{"compound": "isolated Be⁰–Ne⁰ atom pair", "system": "zero of energy at infinitely separated atoms, lowest electronic state obtained", "method": "scalar-relativistic PBE0", "remark": "not checked against measurements", "energy relative to the separated atoms at R = 0.6 Å [eV]": 81.69, "energy relative to the separated atoms at R = 0.7 Å [eV]": 46.07, "energy relative to the separated atoms at R = 0.8 Å [eV]": 26.26, "energy relative to the separated atoms at R = 0.9 Å [eV]": 15.26, "energy relative to the separated atoms at R = 1 Å [eV]": 9.141, "energy relative to the separated atoms at R = 1.1 Å [eV]": 5.718}
{"compound": "isolated F⁰–Sr⁰ atom pair", "system": "zero of energy at infinitely separated atoms, lowest electronic state obtained", "method": "scalar-relativistic r2SCAN", "remark": "not checked against measurements", "energy relative to the separated atoms at R = 0.45 Å [eV]": 961.9, "energy relative to the separated atoms at R = 0.5 Å [eV]": 719.0, "energy relative to the separated atoms at R = 0.6 Å [eV]": 418.4, "energy relative to the separated atoms at R = 0.7 Å [eV]": 243.3, "energy relative to the separated atoms at R = 0.8 Å [eV]": 141.2, "energy relative to the separated atoms at R = 0.9 Å [eV]": 82.86}